Sb2Ga3N5 (R3m, no. 160) | r²SCAN+SOC | electronic density of states near the Fermi level (within about 0.2 eV): 0.157 states/eV per atom
MgGeN2 (P3m1, no. 156) | LDA (remark: doubtful) | lowest zone-center optical phonon frequency (negative if imaginary): 161.6 cm-1
InAlN2 (P3m1), at 1.5 GPa | GGA-PBEsol | volume: 12.8 Å3/atom
Ta2SSe3 (R3m, no. 160), +1.5% equibiaxial strain in (0001) | PBE+D3(BJ) | strain perpendicular to the (0001) plane: -0.636 %
WNbSe4, freestanding sheet, +1.5% in-plane biaxial strain | vdW-DF | theoretical E_gap: 0.00 eV
GaBN2 (P3m1, no. 156) | mBJ | electron effective mass: 0.40 m₀
NbTaN2 (P-6m2, no. 187), +3.6% [1-100] uniaxial strain | GGA-PBE | a-axis length: 3.029 angstrom | c: 5.757 angstrom | ρ: 11.21 g/cc | mean distance to the closest neighbouring atom: 2.234 angstrom | d_min(N–first shell): 2.232 angstrom | distance from N to its farthest first-shell neighbor: 2.281 angstrom
InLiS (C2/m), at 4 GPa | GGA-PBE | volume: 22.6 Å3/atom
Fe2Si (P63/mmc, no. 194) | PET-OMat-S (machine-learned potential) | volume: 11.3 Å3/atom
Mo4Ti (R-3m, no. 166), external pressure of 2 GPa | PW91 | theoretical E_gap: 0.00 eV
VBaO2S (Pmm2, no. 25), +1.5% [010] uniaxial strain | GGA-PBE | volume: 17.8 Å3/atom
SnHfO4 (Cmmm, no. 65), +2.4% biaxial strain in (001), no Poisson relaxation | PBE0@PBE | theoretical minimum direct band gap: 4.543 eV